Compound; Symmetry; Functional; Result
La2CrMoO8; C2; MACE-MPA-0 (machine-learned potential); highest zone-centre vibration of the computed cell 787.9 cm⁻¹
KNaAl2Po3Te; C2; HSE06; "highest zone-centre vibration of the computed cell 323.4 cm⁻¹; energy of mixing from Na2Al2Po3Te and K2Al2Po3Te in the Fmm2 structure 7.102 meV/atom"
Ba3GeS5; P-43m; PBEsol; "highest zone-centre vibration of the computed cell 378.6 cm⁻¹; Poisson's ratio (Hill average) 0.355; longitudinal speed of sound in a polycrystal 3.997 km/s; transverse speed of sound in a polycrystal 1.893 km/s; elastic Debye temperature 201.7 K"
Al3InNP2As; Pm; MACE-MPA-0 (machine-learned potential); "highest zone-centre vibration of the computed cell 548.8 cm⁻¹; energy of mixing from Al4NP2As and In4NP2As in the Pm structure 26.23 meV/atom"
BaSrFe2Rh2P4; C222; SevenNet-0 (machine-learned potential); "highest zone-centre vibration of the computed cell 356.9 cm⁻¹; energy of mixing from BaFeRhP2 and SrFeRhP2 in the I-4m2 structure 5.428 meV/atom"
ZnTiN2; P3m1; r2SCAN+D3(BJ)-ATM; highest zone-centre vibration of the computed cell 719.1 cm⁻¹
NiIn; P63/mmc; MACE-MPA-0 (machine-learned potential); highest zone-centre vibration of the computed cell 199.1 cm⁻¹
SrTiPt2; Cmmm; PET-OMat-S (machine-learned potential); highest zone-centre vibration of the computed cell 235.3 cm⁻¹